Computed values

| crystal | case | functional | remark | segregation energy relative to a substitutional site in bulk Al (negative = favorable segregation) [eV] |
|---|---|---|---|---|
| Mg at the Σ3 (112)[1-10] symmetric tilt grain boundary in fcc Al | substituting for Al 2.1 Å from the boundary plane, one solute atom per 0.78 nm² | r²SCAN | this method missed its lab check | -0.05 |